1. Ba1 O8 Sr2 V2 (space group R3m): DFT (PBEsol) (remark: doubtful: the cell and its end members may not have kept one structure) alloy formation enthalpy from the R-3m parent compounds Ba<sub>3</sub>V<sub>2</sub>O<sub>8</sub> and Sr<sub>3</sub>V<sub>2</sub>O<sub>8</sub> 17.90 meV/atom